{"compound": "TaAsTe", "space_group": "P4/nmm, no. 129", "system": "keeping the TaAsSe lattice", "method": "r²SCAN", "DOS within ~0.2 eV of E_F [states/eV per atom]": 0.679}
{"compound": "ZnCr2C", "space_group": "R-3m, no. 166", "method": "LDA", "DOS within ~0.2 eV of E_F [states/eV per atom]": 0.990, "Fermi-surface average of v_F [10⁵ m/s]": 2.391}
{"compound": "SnIn2Au4Ca", "space_group": "R-3m, no. 166", "method": "r²SCAN", "DOS within ~0.2 eV of E_F [states/eV per atom]": 0.343}
{"compound": "CoAl2Ru2", "space_group": "R3m, no. 160", "method": "PBEsol", "remark": "doubtful", "DOS within ~0.2 eV of E_F [states/eV per atom]": 0.916, "largest on-site spin moment [μB]": 0.790}
{"compound": "Ti2MoGe6", "space_group": "C222", "system": "+0.5% biaxial strain in the (001) plane", "method": "LDA", "DOS within ~0.2 eV of E_F [states/eV per atom]": 0.317, "E_strain [meV atom⁻¹]": 0.778, "avg. in-plane stress (+ = tension) [GPa]": 1.634}
{"compound": "BiNiRhSrSb", "space_group": "P4/nmm, no. 129", "method": "LDA", "DOS within ~0.2 eV of E_F [states/eV per atom]": 0.706}
{"compound": "Mg2RhAl3", "space_group": "R-3m", "system": "at 20 GPa", "method": "PBEsol", "DOS within ~0.2 eV of E_F [states/eV per atom]": 0.295}
{"compound": "AuIr5", "space_group": "Cmmm, no. 65", "system": "+1% isotropic strain within the (100) plane", "method": "PBEsol", "DOS within ~0.2 eV of E_F [states/eV per atom]": 1.291, "E_strain [meV atom⁻¹]": 4.593, "avg. in-plane stress (+ = tension) [GPa]": 5.045}
{"compound": "ZnPbGe4N2", "space_group": "P-6m2", "method": "r2SCAN-L", "DOS within ~0.2 eV of E_F [states/eV per atom]": 0.379}
{"compound": "Al2Hf2C3", "space_group": "C2/m, no. 12", "method": "AM05", "DOS within ~0.2 eV of E_F [states/eV per atom]": 0.288}
{"compound": "Al2Ir4WMo", "space_group": "P4/mmm, no. 123", "system": "keeping the MoWIr4Ga2 lattice", "method": "r²SCAN", "DOS within ~0.2 eV of E_F [states/eV per atom]": 0.285}
{"compound": "WBO4", "space_group": "I-4, no. 82", "method": "PBEsol", "DOS within ~0.2 eV of E_F [states/eV per atom]": 0.671}
{"compound": "A15 V3Ge", "space_group": "Pm-3n", "system": "+5.4% shear strain between [110] and [001]", "method": "HISS", "DOS within ~0.2 eV of E_F [states/eV per atom]": 0.656, "E_strain [meV atom⁻¹]": 3.490, "shear stress component [GPa]": 1.248}
{"compound": "InWCa2O6", "space_group": "Fm-3m, no. 225", "system": "keeping the Ba2WInO6 lattice", "method": "r²SCAN", "remark": "doubtful: the average over energy may be far from the value at the Fermi level itself, and can even change the other way", "DOS within ~0.2 eV of E_F [states/eV per atom]": 0.755}
{"compound": "Ni3Co4", "space_group": "I4/mmm, no. 139", "method": "PBEsol", "DOS within ~0.2 eV of E_F [states/eV per atom]": 1.119, "spin polarisation near the Fermi level [%]": -72.65, "largest on-site spin moment [μB]": 1.623}
{"compound": "Bi2PrZn3", "space_group": "P-3m1, no. 164", "system": "keeping the Li3PrBi2 lattice", "method": "PBEsol", "DOS within ~0.2 eV of E_F [states/eV per atom]": 1.524, "spin polarisation near the Fermi level [%]": 70.07, "largest on-site spin moment [μB]": 2.031}